compound; symmetry; system; method; remark; result; expt.
LiSc4Ru2; R-3m; -; hybrid DFT (HSE06); -; calculated Eg 0.0 eV; -
ordered MnGe0.5Sn0.5; P4/mmm; -; DFT (PBEsol); not the ground state; "C33 162.7 GPa; C44 -53.68 GPa; largest atomic spin magnetic moment 1.749 μB; spin-orbit-induced magnetic anisotropy energy (positive for an easy axis) 0.056 meV atom⁻¹; Ku 0.628 MJ/m³; μ_orb of the most magnetic element 0.026 μB"; -
D019 WIr3; P63/mmc; +2.25% shear strain between [11-20] and [1-100]; DFT (PBEsol); -; "density of states N(E) averaged over approximately EF ± 0.2 eV 0.527 states/eV per atom; E_strain 5.353 meV atom⁻¹; tangential stress 5.287 GPa"; -
Ba2Ca2PBiS; I4mm; -; SOGGA; doubtful: the gap is so narrow that the bands may be inverted; electron effective mass m* 0.13 m_0; -
Co2ZnSn4; R-3m; -; PET-OMat-S (machine-learned potential); -; lowest ω_opt(Γ) (< 0 if imaginary) 62.01 cm⁻¹; -
ZnAl2O4 spinel; -; +2.4% biaxial strain in the (111) plane; hybrid DFT (HSE06); -; calculated Eg 5.4 eV; -
HfCrAl6; P4/mmm; -; DFT (r2SCAN); -; net magnetization 0.3 μ_B/atom; -
MgCd2SnO4; Imm2; at 10 GPa; vdW-DF-cx; -; calculated Eg 0.0 eV; -
IrAg7; Fm-3m; at 3 GPa; hybrid DFT (HSE06); -; density of states N(E) averaged over approximately EF ± 0.2 eV 0.312 states/eV per atom; -
antifluorite Li2S; -; -; DFT (r2SCAN); -; "GH 34.40 GPa; VRH Young's modulus 80.81 GPa; C11 86.08 GPa; C12 19.02 GPa; C44 35.00 GPa"; -
CuAu-ordered AgInSe2; P-4m2; -; DFT (PBEsol); -; energy relative to the ordered I-42d structure 10.13 meV atom⁻¹; -
AgAuCu3In; P-3m1; P-3m1 order with 0% unlike pairs; hybrid DFT (HSE06); doubtful: it includes the strain energy of another functional's geometry; enthalpy of formation 0.0 eV/atom; -
ReAu3Cu; C2/c; -; DFT (r2SCAN); doubtful; enthalpy of formation 0.4 eV/atom; -
MgTi2TaO6; R3; -; PBEsol+DMFT; -; "highest long-lived on-site d-electron moment in the paramagnetic (PM) phase 0.706 μB; max. instantaneous d moment 1.494 μB; quasiparticle mass renormalization 1.689"; -
BiIrF6; R-3; -; MS-PBEl; doubtful: it includes the strain energy of another functional's geometry; enthalpy of formation -1.6 eV/atom; -
PtSiGe; I-4; -; LAK; -; density of states N(E) averaged over approximately EF ± 0.4 eV 0.262 states/eV per atom; -
fergusonite YNbO4; -; -2.25% biaxial strain in the (010) plane; CHGNet 0.3.0 (machine-learned potential); -; "E_strain 10.94 meV atom⁻¹; average in-plane stress (σxx + σyy)/2 (tensile > 0) -6.166 GPa"; -
RuIr4Ni5; P3m1; -; PET-OMat-S (machine-learned potential); -; "C44 74.37 GPa; polycrystalline Poisson's ratio ν (Hill average) 0.321; polycrystalline longitudinal sound velocity 5.092 km/s; isotropic aggregate VS 2.614 km/s; θD^el 371.6 K"; -
Mg2TiO4; I-42d; -; SevenNet-l3i5 (machine-learned potential); -; average volume per atom 13 A^3/atom; -
wurtzite-stannite Cu2ZnGeSe4; -; +1.6% biaxial strain in the (100) plane; hybrid DFT (HSE06); -; calculated Eg 0.9 eV; unstrained Cu2ZnGeSe4 (phase not stated): band gap = 1.63 eV (direct)
Ta3VMn4Co8; Pm-3m; +1.5% biaxial strain in the (111) plane, other dimensions held; DFT (r2SCAN); -; "density of states N(E) averaged over approximately EF ± 0.4 eV 0.461 states/eV per atom; degree of spin polarisation around EF 73.50 %; largest atomic spin magnetic moment 3.605 μB"; -
Y3AsO6; R-3; -; DFT (r2SCAN); -; average volume per atom 14 A^3/atom; -
V4Nb2MoWS16; Amm2; -; hybrid DFT (HSE06); -; net magnetization 0.2 μ_B/atom; -
Sr8InN4; R-3m; -; SCAN; doubtful: the average over energy may be far from the value at the Fermi level itself, and can even change the other way; density of states N(E) averaged over approximately EF ± 0.4 eV 0.420 states/eV per atom; -